DFT results

threefold-coordinated Ga with a dangling bond, bonded to two Sb and one O, near the interface of Al2O3 on the Ga-terminated GaSb(001) surface, 0.0 Å into the GaSb from interface 1, the upper cation-terminated (001) face of GaSb against Al2O3 by TASK (remark: one site in one model; a metastable level in HSE06; the same calculation in HSE06 failed its lab check on Si and SiC) => Fermi level position above the GaSb VBM where the stable charge state changes between +1 and 0 0.34 eV, Fermi level position above the GaSb VBM where the stable charge state changes between 0 and -1 0.36 eV